Calculated properties

When substitutional Al on an Zn site near the amorphous Al2O3/amorphous InGaZn4O7 interface (0.1 Å into the amorphous InGaZn4O7 from interface 1) is calculated with HISS (remark: one site in one model; shallow levels aren't counted), the stable charge across the gap of amorphous InGaZn4O7 is 1 e.
When O vacancy with added H near the amorphous HfO2/amorphous InGaZn4O7 interface (6.7 Å into the amorphous InGaZn4O7 from interface 1) is calculated with r²SCAN (remark: one site in one model; shallow levels aren't counted; the passivant doesn't stay bonded at the defect; includes a wider rearrangement of the stack; its depth differs with its charge), the stable charge across the gap of amorphous InGaZn4O7 is 3 e.